DFT results

Al5Ta3 (Pmmm) by PBEsol → D(E) averaged from about 0.2 eV below to about 0.2 eV above EF 0.500 states/eV per atom, Hill shear modulus 77.50 GPa, aggregate Young's modulus Y (VRH) 198.4 GPa, Voigt-Reuss-Hill Poisson ratio ν_VRH 0.280, vL (polycrystal) 5.370 km s⁻¹, polycrystalline shear wave velocity 2.969 km s⁻¹